Simulation summary

Fe substituting for Co (9-fold site) in Y6Co2Zn (space group Immm) (1 in 8) was studied in r²SCAN (remark: doubtful), where its unit-cell edge length a equals 9.333 angstrom, its b-axis lattice constant equals 9.654 angstrom, its unit-cell edge length c equals 9.936 angstrom, its mean nearest-neighbor distance d_NN of the dopant site equals 2.152 angstrom and its lattice volume change on a per-atom basis equals 2.148 %.
Within r²SCAN, Ag3In2Sn2 (space group C2/m) is found to have a unit-cell edge length a of 13.74 angstrom, a b-axis lattice constant of 4.813 angstrom, a unit-cell edge length c of 5.211 angstrom, a volumetric mass density of 8.084 g cm⁻³, an average nearest-neighbor distance ⟨d_NN⟩ of 2.884 angstrom and a lattice angle β of the conventional cell of 109.5 degrees.